Simulation summary

crystal & system & theory & machine learning force field (MLFF) energy of nondissociative N$_{2}$ adsorption at MLFF-relaxed geometries [eV] \\
\hline
B2 TiOs & (110)-oriented surface & PET-MAD & -1.52 \\